Simulation summary

At the ωB97M-V//r²SCAN+rVV10 level, the reaction Si-H* + MgCp2 → Si-Mg(C5H5)* + CpH (ligand exchange on a hydrogen-ended surface) on Si₀.₅Ge₀.₅(100)-(2×1):H surface (one H per dimer atom) (surface cell area 1.22 nm²) (remark: not checked against measurements; one random arrangement of the alloy) shows an activation energy from the adsorbed state of 1.62 eV, an apparent activation energy (TS relative to the separated reactants) of 1.02 eV, a backward barrier from the adsorbed products of 0.84 eV and a ΔE‡_overall, largest rise from any state to a subsequent one, desorption step included of 1.62 eV.
According to HSE06-D3(BJ)//r²SCAN+rVV10, the reaction O-WCl4* + NH3 → O-WCl3(NH2)* + HCl (co-reactant's ligand exchange; following O-H* + WCl5 → O-WCl4* + HCl; the grafted W is bonded to one O and one OH of the surface) on α-cristobalite SiO2(101) with 4.9 single silanols per nm² (1.63 nm² cell) (remark: r2SCAN+rVV10 missed its lab check on barriers; a lower path may exist; the saddle may be that of another motion) has an activation energy from the adsorbed state of 1.55 eV, an apparent activation energy (TS relative to the separated reactants) of -0.19 eV, a backward barrier from the adsorbed products of 0.31 eV and a ΔE‡_overall, largest rise from any state to a subsequent one, desorption step included of 1.77 eV.
According to RPBE//r²SCAN+rVV10, the reaction H2O(g) → OH* + H* (dissociative adsorption; OH goes to the Ga atom and H to the As atom) at two bonded surface atoms (bare Ga and bare As) on clean GaAs(110) surface (surface cell area 1.35 nm²) (remark: r2SCAN+rVV10 missed its lab check on barriers) has an activation energy from the adsorbed state of 1.43 eV, an apparent activation energy (TS relative to the separated reactants) of 1.02 eV and a backward reaction barrier of 0.55 eV.
According to RPBE//r²SCAN+rVV10, the etch step (*N)SiF3 + CHF3(g) → *N(CHF2) + SiF4(g) (CHF3 breaking the last Si-N back bond; once the site has reacted with 2 HF) on non-crystalline Si₃N₄ with areal densities of 4.3 fluorine atoms/nm² and 4.3 NH groups/nm² (at the Si atom initially coordinated to three F at 1.57, 1.58 and 1.58 Å and one N at 1.67 Å, breaking the 1.67 Å bond, 1.16 nm² supercell) (remark: r2SCAN+rVV10 missed its lab check on barriers; its edge-sharing tetrahedra may be unusually reactive; one patch of a glass that a learned potential made; one site of one small amorphous model; the surface is metastable, as it has a lower form) has an activation energy from the adsorbed state of 3.02 eV, an E(TS) − E(separated reactants) of 3.13 eV, a backward barrier from the surface-bound products of 3.66 eV and a ΔE_overall (maximum of later-state minus earlier-state energy, incl. desorption) of 3.13 eV.
According to rev-vdW-DF2//r²SCAN+rVV10, the etch step (*Ge)Ge(OH)3 + H2O(g) + NH3(g) → *GeH + Ge(OH)4(g) + NH3(g) (H2O breaking the last Ge-Ge back bond, with NH3 as the proton's relay; once the site has reacted with 2 H2O) on dimerized Ge(100)-(2×1) with one terminal Ge-H bond per dimer atom (1.28 nm² supercell) (remark: r2SCAN+rVV10 missed its lab check on barriers) has an activation energy from the adsorbed state of 1.02 eV, an E(TS) − E(separated reactants) of -0.02 eV and a ΔE_overall (maximum of later-state minus earlier-state energy, incl. desorption) of 1.41 eV.
At the rev-vdW-DF2//r²SCAN+rVV10 level, the reaction O-H* + O-SiH3* → (O)2SiH2* + H2 (later ligand exchange; following O-H* + SiH3(NiPr2) → O-SiH3* + HNiPr2; the grafted Si is bonded to two O of the surface) on hydroxylated monoclinic HfO₂(-111) surface bearing 2.3 terminal OH and 2.3 bridging OH per nm² (1.31 nm² surface cell) (remark: r2SCAN+rVV10 missed its lab check on barriers; a higher saddle may lie on the way; the saddle covers only a later part of the step) shows an activation energy of 0.23 eV.
At the rev-vdW-DF2//r²SCAN+rVV10 level, the etch step (*Si)(*SiH)2Si• + CH2F2(g) → (*Si)(*SiH)2SiF + CH2F(g) (the dangling bond taking F from CH2F2) on Si(110), with one H on each top Si atom (1.25 nm² cell) (remark: r2SCAN+rVV10 missed its lab check on barriers; semilocal DFT tends to lower or remove radicals' barriers) shows an activation energy from the adsorbed state of 0.77 eV, an E(TS) − E(separated reactants) of 0.63 eV, a backward barrier from the surface-bound products of 1.23 eV and a ΔE_overall (maximum of later-state minus earlier-state energy, incl. desorption) of 0.77 eV.
At the rev-vdW-DF2//r²SCAN+rVV10 level, the reaction OH* + H* → H2O(g) (recombinative desorption) at two neighbouring top atoms (In-OH and In-H) on otherwise H-covered InN(0001) (H on three top atoms in four, 1.30 nm² cell) (remark: r2SCAN+rVV10 missed its lab check on barriers; the surface rearranged as it relaxed) shows an activation barrier of 1.03 eV and a ΔE‡_overall, largest rise from any state to a subsequent one, desorption step included of 1.03 eV.